NbRuIrCo in Pmmm was studied in optB88-vdW, where its density of states within about 0.2 eV of the Fermi level equals 0.894 states/eV per atom and its mean Fermi velocity equals 4.017 10⁵ m/s.
Within HISS, ZnCo3Al2 in P4/mmm (cell parameters taken from MgCo3Al2) is found to have a density of states within about 0.2 eV of the Fermi level of 0.194 states/eV per atom.
Zr3Hf2AlC2 in P3m1 (cell parameters taken from Zr3Ta2AlC2) was studied in DFT (LDA), where its density of states within about 0.2 eV of the Fermi level equals 0.422 states/eV per atom.
FeIn in Pm-3m was studied in mTASK, where its density of states within about 0.2 eV of the Fermi level equals 0.923 states/eV per atom, its mean Fermi velocity equals 3.819 10⁵ m/s, its spin polarisation near the Fermi level equals -79.59 % and its largest spin moment on one atom equals 2.871 μB.
Within HSE12s+SOC, alpha-Ti in P63/mmc is found to have a density of states within about 0.2 eV of the Fermi level of 0.599 states/eV per atom and a mean Fermi velocity of 4.031 10⁵ m/s.
ScNb2Zn6 in P6/mmm was studied in AM05, where its density of states within about 0.2 eV of the Fermi level equals 0.655 states/eV per atom.
WAl5 in R32 (under uniaxial strain of +3.6% in the [1-100] direction, other dimensions fixed) was studied in HISS, where its density of states within about 0.2 eV of the Fermi level equals 0.228 states/eV per atom, its energy relative to the unstrained cell equals 12.60 meV/atom and its uniaxial stress, positive in tension equals 6.876 GPa.
W2AlC in P6_3/mmc (-2.25% equibiaxial strain in (10-10)) was studied in mBEEF, where its density of states within about 0.2 eV of the Fermi level equals 0.524 states/eV per atom, its energy relative to the unstrained cell equals 18.45 meV/atom and its mean in-plane stress, positive in tension equals -10.39 GPa.
Within r²SCAN+rVV10, W2IrNi in Pmm2 is found to have a density of states within about 0.2 eV of the Fermi level of 0.616 states/eV per atom and a mean Fermi velocity of 4.428 10⁵ m/s.
Within DFT (r2SCAN), Lu2PdAg in P4/mmm (remark: doubtful) is found to have a density of states within about 0.2 eV of the Fermi level of 0.534 states/eV per atom and a mean Fermi velocity of 7.042 10⁵ m/s.
Within WC, cubic ReO3 in Pm-3m (at p = 12 GPa) is found to have a density of states within about 0.2 eV of the Fermi level of 0.200 states/eV per atom and a mean Fermi velocity of 9.367 10⁵ m/s.
Within DFT-PBEsol, ScPd2Ag in P4/mmm is found to have a density of states within about 0.2 eV of the Fermi level of 0.326 states/eV per atom, a mean Fermi velocity of 2.508 10⁵ m/s, a shear modulus (Hill average) of 61.32 GPa, a Young's modulus (Hill average) of 162.1 GPa, an elastic constant C11 of 210.2 GPa and an elastic constant C12 of 112.5 GPa.
NiIr5 in P-6m2 was studied in vdW-DF-cx, where its density of states within about 0.2 eV of the Fermi level equals 1.287 states/eV per atom.
Within DFT (r2SCAN), Fe3Cu in I4/mmm is found to have a density of states within about 0.2 eV of the Fermi level of 0.590 states/eV per atom, a mean Fermi velocity of 4.374 10⁵ m/s, a spin polarisation near the Fermi level of -54.76 % and a largest spin moment on one atom of 2.913 μB.
Ge4Si3C in Pm (-2.4% biaxial strain in the (100) plane) was studied in SCAN, where its density of states within about 0.2 eV of the Fermi level equals 0.120 states/eV per atom.
Nb2VMn3 in P4/mmm (+2% biaxial strain in the (110) plane) was studied in r²SCAN+rVV10, where its density of states within about 0.2 eV of the Fermi level equals 0.295 states/eV per atom, its energy relative to the unstrained cell equals 12.57 meV/atom and its mean in-plane stress, positive in tension equals 7.234 GPa.
Hf2Ti2CN3 in P-3m1 (cell parameters taken from Hf2Zr2CN3) was studied in optB86b-vdW, where its density of states within about 0.2 eV of the Fermi level equals 0.358 states/eV per atom.
VSe in P6_3/mmc (-2.4% (0001) biaxial strain, out-of-plane dimension fixed) was studied in DFT (r2SCAN) (remark: not the ground state), where its density of states within about 0.2 eV of the Fermi level equals 0.141 states/eV per atom, its spin polarisation near the Fermi level equals 30.63 %, its largest spin moment on one atom equals 2.676 μB, its energy relative to the unstrained cell equals 14.07 meV/atom and its mean in-plane stress, positive in tension equals -5.090 GPa.
Within DFT (LDA), SrCuIn2Sn in I4mm is found to have a density of states within about 0.2 eV of the Fermi level of 0.266 states/eV per atom.
SrMgCu2Ge2 in P-3m1 was studied in hybrid DFT (HSE06), where its density of states within about 0.2 eV of the Fermi level equals 0.377 states/eV per atom.
Within DFT (r2SCAN), Pd4AuIn in C2/m is found to have a density of states within about 0.2 eV of the Fermi level of 0.404 states/eV per atom.
La3RuZn2 in P4/mmm was studied in DFT (r2SCAN), where its density of states within about 0.2 eV of the Fermi level equals 0.993 states/eV per atom.
Within DFT (LDA), NbTaCr in Imma is found to have a density of states within about 0.2 eV of the Fermi level of 0.576 states/eV per atom.
Within hybrid DFT (HSE06), BaLa2Au in P4mm is found to have a density of states within about 0.2 eV of the Fermi level of 1.214 states/eV per atom, a mean Fermi velocity of 2.552 10⁵ m/s, a shear modulus (Hill average) of 12.94 GPa, a Young's modulus (Hill average) of 33.22 GPa, an elastic constant C11 of 51.24 GPa and an elastic constant C12 of 14.00 GPa.